Calculated properties

Task: estimate the TASK on r²SCAN geometries result for Si:Ga (Fd-3m, [Ga] = 3.9×10²⁰ cm⁻³, 0.781% of Si sites) (periodic array of neutral dopants, at the undoped r2SCAN lattice, no spin-orbit coupling) (remark: not checked against measurements).
Answer: band velocity at the Fermi surface normalized to the undoped band's (corrected for the dopant array's band folding) 0.97, unfolded-band spectral weight at k_F 91 %, proportion of the band's wavefunction weight on Ga sites at E = E_F 4.4 % and fraction of the band on the replaced host atom prior to doping, at the Fermi surface 0.8 %

Task: estimate the PBE0-D3(BJ)/SMD//B3LYP-D4 with no outer waters and a literature proton hydration energy result for the aqueous equilibrium C6H5O7³⁻ ⇌ C6H4O7⁴⁻ + H⁺ (ligand, in any protonation state: citrate) (remark: the same calculation in ωB97M-V/SMD missed its lab check; the method's mean absolute error on like measurements is 3.8 log units).
Answer: ionisation constant pKa at 25 °C 31.8

Q: What does ωB97M-V//ωB97X-D3(BJ) give for the gas-phase dissociation SiCl(OMe)3⁻ → Si(OMe)3⁻ + Cl (remark: not checked against measurements; the ion is at best metastable)?
A: The ΔE of dissociation at 0 K is 2.94 eV.

Task: estimate the transition-state theory on rev-vdW-DF2//r²SCAN+rVV10 result for the reaction BCl3(g) + H* → BCl2* + HCl(g) (exchange with a surface group; the two bonds swap partners) at a surface Si atom on H-covered Si(001)-2×1 (2.36 nm² cell) (remark: not checked against measurements).
Answer: log10 of the rate in s⁻¹ per unoccupied site for gas-phase reactant at 1 Torr crossing the barrier at 400 °C -6.4, log10 of the rate in s⁻¹ per unoccupied site for gas-phase reactant at 1 Torr crossing the barrier at 600 °C -4.3, log10 of the rate in s⁻¹ per unoccupied site for gas-phase reactant at 1 Torr crossing the barrier at 800 °C -3.0, log10 of the rate in s⁻¹ per unoccupied site for gas-phase reactant at 1 Torr crossing the barrier at 1000 °C -2.0, base-10 logarithm of the rate constant (s⁻¹) at 400 °C, with the adsorbed state as the initial state 2.4 and base-10 logarithm of the rate constant (s⁻¹) at 600 °C, with the adsorbed state as the initial state 4.7

Q: What does HSE06 give for Na on Ga's site in wurtzite GaN (space group P63mc) (charge +1, spin 3/2, about C3v symmetry)?
A: The total spin population on the Ga atoms is -0.07 electrons, the total spin population on the N atoms is 3.00 electrons and the total spin population on the Na atoms is 0.07 electrons.

Task: estimate the scalar-relativistic r²SCAN result for an isolated pair of neutral Rh and In atoms (lowest electronic state found, head-on collision, by centre-of-mass energy) (remark: not checked against measurements).
Answer: r_min(E = 1 eV) 1.938 Å, r_min(E = 3 eV) 1.852 Å, r_min(E = 10 eV) 1.682 Å, r_min(E = 30 eV) 1.472 Å, r_min(E = 100 eV) 1.205 Å and r_min(E = 300 eV) 0.949 Å

Q: What does harmonic transition-state theory on optB88-vdW//rev-vdW-DF2 give for the step in which adsorbed TaCl5 and adsorbed AlH2 react to give adsorbed TaCl4 and adsorbed AlH2Cl on Al-terminated Al3Ta(110) (remark: the same calculation in rev-vdW-DF2 missed its lab check on barriers)?
A: The common logarithm of the rate constant of the forward reaction in s⁻¹ per site, at 200 °C and unit coverages is 11.6, the common logarithm of the rate constant of the forward reaction in s⁻¹ per site, at 300 °C and unit coverages is 11.7 and the common logarithm of the rate constant of the forward reaction in s⁻¹ per site, at 400 °C and unit coverages is 11.8.

Q: What does r²SCAN-D4//PBE0-D3(BJ) give for the gas-phase reaction SeMe2 + NH3 → SeMe(NH2) + CH4 (remark: not checked against measurements)?
A: The enthalpy change of the reaction at 298 K is 27.3 kJ/mol.

Task: estimate the rev-vdW-DF2 result for TiI4/C54-TiSi2(111) (Si-terminated, Si precoverage 8.8 nm⁻²) (1.36 nm² cell).
Answer: Bader charge on the adsorbate (net) -0.13 e, Δφ on adsorption 0.38 eV and maximum harmonic vibrational wavenumber of the adsorbate 275 1/cm

Task: estimate the r²SCAN result for an In atom (with a share of the trapped electrons; neighbours O at 2.09, 2.12, 2.15 and 2.50 Å; nearest metal In at 2.92 Å; 3.59 Å from the defect) at interstitial H (charge -1; as a hydroxyl; nearest metals Ga at 2.4 Å, In at 2.8 Å, In at 2.9 Å, In at 3.1 Å and Ga at 3.1 Å) in amorphous indium gallium zinc oxide with an atomic ratio of In:Ga:Zn = 3:2:1 (remark: such values missed their lab check, which had only other elements; a learned potential made the glass; metals trap two of the electrons, and in HSE06 such forms are almost never as stable as charge +1; includes a lasting rearrangement of the glass).
Answer: ¹¹⁵In quadrupolar coupling constant C_Q 176 MHz and EFG tensor asymmetry 0.56

Task: estimate the PBE0-D3(BJ)//ωB97X-D3(BJ) result for the reaction HNO(g) + e⁻ → NO(g) + H⁻(g) (remark: not checked against measurements).
Answer: thermochemical threshold at 0 K 1.29 eV

Q: What does r²SCAN on HSE06 geometries give for a vacancy of Al in θ-Al2O3 (space group C2/m) (charge +2, spin 3/2, on the Al site with 4 O at a mean 1.77 Å, about C1 symmetry, nucleus: Al with 6 O at 1.78 to 2.10 Å, part of the defect, 3.49 Å from the atom with the most spin) (remark: a lower, rearranged state exists; the state is in doubt; the ground state is unsure)?
A: The aluminum-27 nuclear quadrupole coupling eQV_zz/h is -9.76 MHz and the atomic spin population (Voronoi partitioning) is -0.010 electrons.